DFT results

With r2SCAN+rVV10, we obtain for NbS2Br2 [C2/m] (temperature: 300) a largest principal value of the lattice thermal conductivity tensor at room temperature from r²SCAN with van der Waals interactions of 7.5 W/mK, an isotopically pure average lattice thermal conductivity at room temperature (r2SCAN, BTE) of 4.61 W/mK, a four-phonon scattering rate of heat-carrying phonons normalized to their total rate at room temperature (Boltzmann equation, r2SCAN functional) of 7 % and a thermal-conductivity-weighted median phonon mean free path at room temperature from r2SCAN BTE calculations of 42.5 nm. With r2SCAN+D4, we obtain for NbOI2 [Pmn21] (temperature: 300) a largest principal value of the lattice thermal conductivity tensor at room temperature from r²SCAN with van der Waals interactions of 18.0 W/mK, a r2SCAN BTE phonon thermal conductivity κph in the direction of poorest heat conduction at room temperature of 0.85 W/mK, a κ_lat anisotropy (most conductive over least conductive direction) at room temperature in r2SCAN with a dispersion correction of 21.3, an isotopically pure average lattice thermal conductivity at room temperature (r2SCAN, BTE) of 10.20 W/mK, a mean relative phonon linewidth at room temperature (dispersion-corrected r2SCAN) of 1.3 % and a Wigner coherence term as a fraction of the total lattice thermal conductivity at room temperature (r2SCAN, Boltzmann transport) of 1 %. Calculations on TaOI2 [C2/m] (temperature: 300) with r2SCAN+rVV10 yield a largest principal value of the lattice thermal conductivity tensor at room temperature from r²SCAN with van der Waals interactions of 24.0 W/mK, a r2SCAN BTE phonon thermal conductivity κph in the direction of poorest heat conduction at room temperature of 0.87 W/mK, a κ_lat anisotropy (most conductive over least conductive direction) at room temperature in r2SCAN with a dispersion correction of 27.4, an isotopically pure average lattice thermal conductivity at room temperature (r2SCAN, BTE) of 12.41 W/mK, a mean relative phonon linewidth at room temperature (dispersion-corrected r2SCAN) of 1.0 % and a Wigner coherence term as a fraction of the total lattice thermal conductivity at room temperature (r2SCAN, Boltzmann transport) of 1 %. Calculations on NbO2Br2 [P-1] (temperature: 300) with r2SCAN+rVV10 yield a largest principal value of the lattice thermal conductivity tensor at room temperature from r²SCAN with van der Waals interactions of 3.1 W/mK, an isotopically pure average lattice thermal conductivity at room temperature (r2SCAN, BTE) of 2.11 W/mK, a four-phonon scattering rate of heat-carrying phonons normalized to their total rate at room temperature (Boltzmann equation, r2SCAN functional) of 15 % and a thermal-conductivity-weighted median phonon mean free path at room temperature from r2SCAN BTE calculations of 3.3 nm. With r2SCAN+rVV10, we obtain for Y2MgCBr4 [R-3m] (temperature: 300) a largest principal value of the lattice thermal conductivity tensor at room temperature from r²SCAN with van der Waals interactions of 7.4 W/mK and an isotopically pure average lattice thermal conductivity at room temperature (r2SCAN, BTE) of 5.19 W/mK. With r2SCAN+rVV10, we obtain for SmOBr (samarium oxide bromide) [R-3m] (temperature: 300) a largest principal value of the lattice thermal conductivity tensor at room temperature from r²SCAN with van der Waals interactions of 15.9 W/mK, an isotopically pure average lattice thermal conductivity at room temperature (r2SCAN, BTE) of 11.46 W/mK, a four-phonon scattering rate of heat-carrying phonons normalized to their total rate at room temperature (Boltzmann equation, r2SCAN functional) of 7 % and a thermal-conductivity-weighted median phonon mean free path at room temperature from r2SCAN BTE calculations of 53.5 nm. With r2SCAN+D4, we obtain for NbS2Cl2 [P-1] (temperature: 300) a largest principal value of the lattice thermal conductivity tensor at room temperature from r²SCAN with van der Waals interactions of 12.1 W/mK, a κ_lat anisotropy (most conductive over least conductive direction) at room temperature in r2SCAN with a dispersion correction of 11.3, an isotopically pure average lattice thermal conductivity at room temperature (r2SCAN, BTE) of 7.08 W/mK, a mean relative phonon linewidth at room temperature (dispersion-corrected r2SCAN) of 1.0 %, a four-phonon scattering rate of heat-carrying phonons normalized to their total rate at room temperature (Boltzmann equation, r2SCAN functional) of 5 % and a thermal-conductivity-weighted median phonon mean free path at room temperature from r2SCAN BTE calculations of 55.0 nm.